Calculated properties

Task: estimate the transition-state theory on r2SCAN+rVV10 with RPBE's prefactor result for a single Ti adatom on Co(0001) (remark: this method missed its lab check on barriers; only a scale, as the barrier is under 3 kT).
Answer: hop frequency per pathway in the easiest direction at 250 °C 2.2e+11 s⁻¹ and hop frequency per pathway in the easiest direction at 400 °C 4e+11 s⁻¹

Q: What does transition-state theory on rev-vdW-DF2 with r2SCAN+rVV10's prefactor give for a single Mo adatom on monolayer MoS2 under 1.5% of biaxial tension (remark: the same calculation in r2SCAN+rVV10 missed its lab check on barriers; the adatom is metastable, as it's lower once it enters or rearranges the surface; assumes that the spin changes freely along the path)?
A: The hop frequency per pathway in the easiest direction at 25 °C is 35 s⁻¹, the hop frequency per pathway in the easiest direction at 100 °C is 7700 s⁻¹, the hop frequency per pathway in the easiest direction at 250 °C is 3.6e+06 s⁻¹ and the hop frequency per pathway in the easiest direction at 400 °C is 1.1e+08 s⁻¹.

Task: estimate the transition-state theory on RPBE with r2SCAN+rVV10's prefactor result for a single Mo adatom on Ta(110) covered by one pseudomorphic W layer (remark: not checked against measurements; the added element's arrangement is assumed).
Answer: hop frequency per pathway in the easiest direction at 25 °C 0.0023 s⁻¹, hop frequency per pathway in the easiest direction at 100 °C 2.6 s⁻¹, hop frequency per pathway in the easiest direction at 250 °C 7800 s⁻¹ and hop frequency per pathway in the easiest direction at 400 °C 670000 s⁻¹

Q: What does transition-state theory on PBEsol give for a single Cu adatom on Ru(0001) with Zn in a quarter of its top layer (remark: not checked against measurements; the added element's arrangement is assumed)?
A: The hop frequency per pathway in the easiest direction at 25 °C is 2e+06 s⁻¹, the hop frequency per pathway in the easiest direction at 100 °C is 3.1e+07 s⁻¹, the hop frequency per pathway in the easiest direction at 250 °C is 7.1e+08 s⁻¹ and the hop frequency per pathway in the easiest direction at 400 °C is 4e+09 s⁻¹.